r²SCAN+rVV10 gives a 6-atom Ag cluster on monolayer 1T-HfS2 (lowest form found, unreacted with the surface) (remark: this method missed its lab check) a binding energy per atom against isolated adatoms (positive if bound) of 0.55 eV, an energy to detach one atom as an isolated adatom of 1.02 eV, an energy per atom relative to the bulk metal of 1.14 eV, a binding energy per atom against free atoms (positive if bound) of 2.04 eV, an energy to split into adsorbed clusters of 4 and 2 atoms of 1.61 eV and an energy to split into adsorbed clusters of 3 and 3 atoms of 0.92 eV.
ωB97M-V//ωB97X-D3(BJ) predicts that the electron-induced fragmentation of a free SiH₂(NiPr₂) molecule into SiH₂ + NiPr₂⁺ + 2e⁻ with the ion in a rearranged structure (remark: not checked against measurements) has a thermochemical threshold energy at 0 K of 7.90 eV.
ωB97X-D3(BJ) gives the reactant complex of the gas-phase oxidative addition CoCp(CO) + N2H4 → Co(NH2)2Cp(CO) (triplet multiplicity) a N-N distance (bond that the reaction breaks) of 1.43 Å, a N-N Mayer bond order (bond that the reaction breaks) of 1.09, a Co-N distance (shorter bond that the reaction forms) of 2.19 Å, a Co-N Mayer bond order (shorter bond that the reaction forms) of 0.33, a Co-N distance (longer bond that the reaction forms) of 3.11 Å and a Co-N Mayer bond order (longer bond that the reaction forms) of 0.00.
r²SCAN+rVV10 gives the reaction Ta(NMe2)5 → C10H29N5Ta* + H* (by C-H scission; Ta(NMe2)5 = pentakis(dimethylamido)tantalum) on Ru(0001) (clean surface) (simulation cell cross-section 1.01 nm²) a C-H distance at the transition state (a bond that the reaction breaks) of 1.49 Å, a lower bound on the transition state's imaginary frequency of 951 cm-1 and a zero-point correction to the transition-state energy (relative to the separated reactants) of -0.16 eV.
PBE0-D3(BJ)//ωB97X-D3(BJ) predicts that the gas-phase dissociative electron attachment e⁻ + SnH2(NMe2)2 → SnH(NMe2)2⁻ + H (remark: not checked against measurements) has a thermochemical threshold energy at 0 K of 0.87 eV.
r2SCAN gives polar o-phase Hf₀.₅Zr₀.₅O₂ (Pca2_1) doped with Y on 6.25% of cation sites, with 1.56% of the O sites vacant for charge compensation and a further 1.56% vacant uncompensated (zero stress, single Hf₁₅Zr₁₅Y₂O₆₂ SQS, homogeneous polarization switching via Pbcm, O ions crossing the cation planes) (remark: not checked against measurements) a switching barrier of 162.5 meV per formula unit, an energy of the reversed state relative to the start, with the dopants left in place of 9.8 meV per formula unit and a spontaneous polarization (half the charge switched along c) of 67.7 μC/cm².
detailed balance with unit sticking on rev-vdW-DF2 gives the SiHCl₃ adsorbate on Mo(111) (remark: this method missed its lab check on binding energies; some starts fell apart, so it may be short-lived) a log10 of the desorption rate constant in s⁻¹ (200 °C) of 8.5, a log10 of the desorption rate constant in s⁻¹ (300 °C) of 9.7 and a log10 of the desorption rate constant in s⁻¹ (400 °C) of 10.5.
rev-vdW-DF2 on r²SCAN+rVV10 geometries gives the reaction Si-O + H2O → Si-OH + H-O of one molecule with one Si-O bond in non-crystalline ZrSiO₄ (averaged over 3 representative bonds) (remark: barely checked against measurements; a learned potential made the glass; probably about 0.2 eV too low, to judge by coupled cluster on molecules; the search is unsure in glasses with a metal; at some sites the attacked bond doesn't fully break; at some sites a higher saddle may lie on the way; at some sites the H passes by way of another atom) a transition-state energy (relative to the free gas and the empty glass) of 1.21 eV.